With PBEsol, we obtain for MgScPd4Ga2 in P4/mmm a DOS near EF (about ±0.4 eV) of 0.468 states/eV per atom. Calculations on Cr2Co5NiS8 in I-4m2 with OFR2 yield a DOS near EF (about ±0.4 eV) of 0.946 states/eV per atom. With PBEsol, we obtain for Si_Ru⁰ (14-fold site) in Ru₅Si₃ in No. 193 (cell size N_atoms = 32) a DOS near EF (about ±0.4 eV) of 0.617 states/eV per atom. Calculations on Hf₂VTa₂C₅ in No. 8 with r2SCAN+SOC yield a DOS near EF (about ±0.4 eV) of 0.308 states/eV per atom. With LDA, we obtain for BaInBi4 in F-43m (remark: doubtful) a DOS near EF (about ±0.4 eV) of 0.577 states/eV per atom. With PBEsol, we obtain for Zn_Au (next to 8 Au and 4 Nb) in NbAu₃ in No. 123 (1 out of 24) a DOS near EF (about ±0.4 eV) of 0.545 states/eV per atom. Calculations on a neutral N interstitial in Hf4TiCrC4 in C2/m (30-atom cell) with HISS yield a DOS near EF (about ±0.4 eV) of 0.249 states/eV per atom. Calculations on Hf₂ZrSn₂Se₁₀ in No. 2 with OFR2 yield a DOS near EF (about ±0.4 eV) of 0.260 states/eV per atom. Calculations on a neutral Hf vacancy (site 1 of 3) in Hf6C5 in R-3m (33-atom cell) with r2SCAN yield a DOS near EF (about ±0.4 eV) of 0.318 states/eV per atom. Calculations on A15 Nb₃Ir with r2SCAN+SOC yield a DOS near EF (about ±0.4 eV) of 0.665 states/eV per atom. With r2SCAN, we obtain for Ti₄TaRu₃Al₂ in No. 99 a DOS near EF (about ±0.4 eV) of 0.849 states/eV per atom. With MN15-L, we obtain for Zr2InAl in I-4m2 a DOS near EF (about ±0.4 eV) of 0.585 states/eV per atom. With PBEsol, we obtain for Sb substituting for Ge in Fe2AlGe in Fm-3m (1 in 8) a DOS near EF (about ±0.4 eV) of 0.838 states/eV per atom and a maximum atom-resolved spin moment of 0.000 μB. With HISS, we obtain for Nb₄VGa₃ in No. 140 a DOS near EF (about ±0.4 eV) of 0.399 states/eV per atom. Calculations on Bi_W (site 3 of 3) in TaW₃S₄Se₄ in No. 6 (1 out of 6) with optB88-vdW yield a DOS near EF (about ±0.4 eV) of 0.414 states/eV per atom. Calculations on La_Sr (13-fold site) in BaSr₃Zn₂ in No. 99 (1 out of 12) with PBEsol yield a DOS near EF (about ±0.4 eV) of 0.895 states/eV per atom. With r2SCAN, we obtain for Y_Sc in ScIrCoIn in No. 216 (1 out of 8) a DOS near EF (about ±0.4 eV) of 0.380 states/eV per atom. Calculations on O_S (6-fold site) in trivanadium tetrasulfide in No. 176 (1 out of 16) with r2SCAN+D3(BJ) yield a DOS near EF (about ±0.4 eV) of 0.520 states/eV per atom. Calculations on K₄CoP₂ in No. 166 with PBEsol yield a DOS near EF (about ±0.4 eV) of 0.741 states/eV per atom, a spin polarization P close to the Fermi level of -14.64 % and a maximum atom-resolved spin moment of 1.585 μB. Calculations on V_In⁰ (4-fold site) in ScPd₂In₇ in No. 139 (cell size N_atoms = 30) with PBEsol yield a DOS near EF (about ±0.4 eV) of 0.397 states/eV per atom. Calculations on Zn_Ga⁰ (site 2 of 2) in Mg₅ZnGa₄ in No. 123 (cell size N_atoms = 40) with PBEsol yield a DOS near EF (about ±0.4 eV) of 0.360 states/eV per atom. Calculations on Zn_Ni (4-fold site) in AuNi₅Te₈ in No. 119 (1 out of 10) with r2SCAN yield a DOS near EF (about ±0.4 eV) of 0.599 states/eV per atom. With r2SCAN+rVV10, we obtain for Mn_Nb in NbPt in No. 123 (1 out of 16) a DOS near EF (about ±0.4 eV) of 0.604 states/eV per atom, a spin polarization P close to the Fermi level of 1.85 %, a total magnetization of the cell of 3.287 μB and a maximum atom-resolved spin moment of 3.872 μB. With PBEsol, we obtain for Na_Ge in tetragonal molybdenum digermanide (1 out of 18) a DOS near EF (about ±0.4 eV) of 0.382 states/eV per atom.